clean Mo(110), C atom (bonded to 3 H and N; one of 4 alike) of intact adsorbed Hf(NEtMe)4, surface coverage 0.65 nm⁻² by PBEsol ΔSCF on r2SCAN+rVV10 geometries (remark: not checked against measurements) → core-level C 1s binding-energy shift (relative to C bonded to 3 H and N in gaseous Hf(NEtMe)4, a mean over 4 such atoms, after adding the adsorbate-free surface's work function) -0.54 eV